## parallel-plate capacitor of wurtzite-type AlN(0001) with both Pt(111) plates grounded, 8 cation planes thick, fcc Pt strained to fit the film, single domain, with 1/3 O added for each outermost cation at its top interface, polarized away from the top interface, at the interface that the polarization points away from
r2SCAN+rVV10 results
remark: not checked against measurements; an electrode reconstructed; an interface reacted
N(film)–Pt(electrode) contacts per unit interface area: 24.0 per nm²
shortest contact distance between film N and electrode Pt atoms: 1.94 Å
mean contact distance between the film's nitrogen and the electrode's platinum atoms: 2.03 Å
Al(film)–Pt(electrode) contacts per unit interface area: 4.0 per nm²
shortest contact distance between film Al and electrode Pt atoms: 2.73 Å
mean contact distance between the film's aluminum and the electrode's platinum atoms: 2.73 Å

## parallel-plate capacitor of wurtzite-type Al$_{0.67}$Sc$_{0.33}$N(0001) with both Pt(111) plates grounded, 8 cation planes thick, ordered alloy with zigzag chains of the rarer cation, fcc Pt strained to fit the film, single domain, with 1/3 O added for each outermost cation at its top interface, polarized away from the top interface, at the interface that the polarization points away from
r2SCAN+rVV10 results
remark: not checked against measurements; an interface reacted
N(film)–Pt(electrode) contacts per unit interface area: 14.5 per nm²
shortest contact distance between film N and electrode Pt atoms: 1.99 Å
mean contact distance between the film's nitrogen and the electrode's platinum atoms: 2.05 Å
Sc(film)–Pt(electrode) contacts per unit interface area: 10.9 per nm²
shortest contact distance between film Sc and electrode Pt atoms: 2.81 Å
mean contact distance between the film's scandium and the electrode's platinum atoms: 3.15 Å